Crystal, Space group, Method, Elastic Debye temperature [K]
GeSe2Sr, "Pmc21, #26", PET-OMat-S (machine-learned potential), 227.1
AgRu5W4, "C2/m, #12", PBEsol, 413.4